Simulation summary

Task: estimate the HSE06 result for CaAuCu<sub>4</sub> in F-43m, cubic.
Answer: near-Fermi-level density of states (DOS, window half-width ≈ 0.2 eV) 0.376 states/eV per atom

Task: estimate the PBE0 result for InB<sub>4</sub>NAs<sub>4</sub> in R3m, rhombohedral (-2.4% isotropic strain within the (10-10) plane).
Answer: calculated smallest direct gap 1.762 eV, elastic strain energy 18.44 meV/atom and mean in-plane normal stress in the tension-positive convention -9.108 GPa

Task: estimate the r2SCAN-L result for Ti2Sn in P63/mmc (-3% biaxial strain in the (0001) plane).
Answer: near-Fermi-level density of states (DOS, window half-width ≈ 0.2 eV) 0.549 states/eV per atom, elastic strain energy 35.12 meV/atom and mean in-plane normal stress in the tension-positive convention -10.56 GPa

Task: estimate the MS-B86bl result for Zr<sub>7</sub>Mo in P4/mmm, tetragonal.
Answer: average volume per atom 21.7 Å³/atom

Q: What does r2SCAN give for KGaF<sub>3</sub> in P-1, triclinic?
A: The ΔE<sub>f</sub> is -2.80 eV atom⁻¹.

Q: What does LAK give for MgAg3 in P63/mmc (on the lattice of PdAg3)?
A: The near-Fermi-level density of states (DOS, window half-width ≈ 0.2 eV) is 0.241 states/eV per atom.

Q: What does LDA give for Pt4AlGa3Ge4 in P-43m (+2% uniaxial strain along [001])?
A: The near-Fermi-level density of states (DOS, window half-width ≈ 0.4 eV) is 0.314 states/eV per atom.

Q: What does r2SCAN give for MgZn2S3 in I-4m2 (at 1 GPa)?
A: The average volume per atom is 20.2 Å³/atom.

Task: estimate the PET-OMAD-S (machine-learned potential) result for Ga<sub>5</sub>As<sub>4</sub>Sb in R3m, rhombohedral (at 6 GPa).
Answer: average volume per atom 21.9 Å³/atom

Q: What does HSE06 give for HfTiGe<sub>2</sub>O<sub>8</sub> in I-4, tetragonal?
A: The calculated band-gap energy is 4.32 eV.

Q: What does HSE06 give for CdV2O6 in C2/m (on the lattice of ZnV2O6)?
A: The calculated smallest direct gap is 3.954 eV.

Q: What does MGGAC give for CsKNa<sub>2</sub>Se<sub>2</sub> in P4mm, tetragonal?
A: The average electron effective mass is 0.32 m_0.

Task: estimate the OFR2 result for Pb<sub>7</sub>Ge<sub>4</sub>Si in P3m1, trigonal.
Answer: near-Fermi-level density of states (DOS, window half-width ≈ 0.4 eV) 0.361 states/eV per atom

Q: What does HSE06 give for Na<sub>3</sub>LuCl<sub>6</sub> in R3, rhombohedral (remark: without LO-TO splitting)?
A: The highest-frequency Γ mode without LO–TO splitting is 266 cm⁻¹.

Task: estimate the MACE-MPA-0 (machine-learned potential) result for LaAuO2 in R-3m (remark: without LO-TO splitting).
Answer: highest-frequency Γ mode without LO–TO splitting 590 cm⁻¹

Task: estimate the PET-OMat-S (machine-learned potential) result for ZrMn<sub>2</sub> in I4/mmm, tetragonal.
Answer: lowest optical-branch frequency at the BZ center (negative for an imaginary mode) 136.5 cm⁻¹

Task: estimate the PBEsol result for Ta<sub>4</sub>VCN<sub>4</sub> in P3m1, trigonal (remark: doubtful).
Answer: 300 K lattice-scattering resistivity along c 254.6 micro-ohm cm

Q: What does r2SCAN+D3(BJ) give for MgMnSi in P4/nmm, tetragonal (remark: not the ground state)?
A: The lowest optical-branch frequency at the BZ center (negative for an imaginary mode) is 186.8 cm⁻¹.

Task: estimate the MACE-MPA-0 (machine-learned potential) result for LiAuH<sub>2</sub> in R-3m, rhombohedral (-1% uniaxial strain parallel to [11-20]).
Answer: lowest optical-branch frequency at the BZ center (negative for an imaginary mode) 219.4 cm⁻¹

Q: What does HSE06 give for Rh<sub>2</sub>PtCu<sub>2</sub>Al<sub>3</sub> in Cmm2, orthorhombic?
A: The ΔE<sub>f</sub> is -0.70 eV atom⁻¹.

Q: What does r2SCAN give for Sb2Ti4O11 in C2/m?
A: The orientationally averaged effective hole mass (harmonic average) is 2.435 m_0 and the max. Γ phonon freq. (computed cell) is 924.7 cm⁻¹.

Task: estimate the PBEsol result for CdSiN<sub>2</sub> in I-42d, tetragonal (at 15 GPa).
Answer: ε(0) 10.1

Q: What does PET-OMat-S (machine-learned potential) give for Sc<sub>2</sub>InN<sub>3</sub> in P-3m1, trigonal (-0.5% uniaxial strain parallel to [0001])?
A: The average κ<sub>L</sub> at 300 K is 10.29 W/mK, the κ<sub>L</sub> perpendicular to c at 300 K is 11.52 W/mK, the κ<sub>ph</sub> ∥ c at 300 K is 7.827 W/mK and the average lattice thermal conductivity of the isotopically pure crystal at 300 K is 10.29 W/mK.

Q: What does r2SCAN give for Mo<sub>2</sub>RuRh<sub>3</sub>Si<sub>2</sub> in I4mm, tetragonal (-1.6% uniaxial strain parallel to [110])?
A: The average volume per atom is 13.4 Å³/atom.

Q: What does PBEsol give for LaScAsTe in R3m?
A: The room-temperature resistivity is 54.2 micro-ohm cm.

Q: What does r2SCAN+D3(BJ) give for ScSb<sub>3</sub>Se<sub>4</sub>Te<sub>2</sub> in Pm, monoclinic?
A: The ΔE<sub>f</sub> is -0.58 eV atom⁻¹.

Q: What does HSE06 give for CoPt<sub>2</sub>Cu<sub>3</sub> in Cmcm, orthorhombic (remark: doubtful)?
A: The excess enthalpy over a mechanical mixture of P63/mmc CoCu and P63/mmc PtCu is -39.47 meV/atom.

Task: estimate the HSE06 result for MoSiGe in P3<sub>2</sub>12, trigonal (at 3 GPa) (remark: without LO-TO splitting).
Answer: highest-frequency Γ mode without LO–TO splitting 377 cm⁻¹

Q: What does r2SCAN give for BaCo<sub>2</sub>As<sub>2</sub> in Fmmm, orthorhombic?
A: The near-Fermi-level density of states (DOS, window half-width ≈ 0.4 eV) is 0.808 states/eV per atom and the max. Γ phonon freq. (computed cell) is 298.7 cm⁻¹.

Task: estimate the HISS result for RuPtO4 in Cmmm (+1.2% biaxial strain in the (001) plane).
Answer: average volume per atom 10.5 Å³/atom

Task: estimate the PBEsol result for FeNiPd<sub>7</sub> in Fmm2, orthorhombic.
Answer: near-Fermi-level density of states (DOS, window half-width ≈ 0.4 eV) 1.025 states/eV per atom, spin polarization ratio near the Fermi energy -30.53 %, G<sub>VRH</sub> 74.67 GPa, Hill-averaged Young's modulus 199.6 GPa, max. Γ phonon freq. (computed cell) 235.0 cm⁻¹ and largest local spin magnetic moment μ<sub>spin</sub> 3.278 μ_B

Task: estimate the r2SCAN result for Ca2HfVSb4 in P2/m.
Answer: ΔE<sub>f</sub> -0.71 eV atom⁻¹